Q: What does v2-sregTM give for a (0001)-oriented surface of rhombohedral Mg₃Zr₂ (R-3m) (12.9 Å slab)?
A: The work function is 4.16 eV.

Task: estimate the r²SCAN+rVV10 result for a (110)-oriented surface of tetragonal SrCa₂Zn₃ (P4/mmm) (7.8 Å slab).
Answer: work function 3.09 eV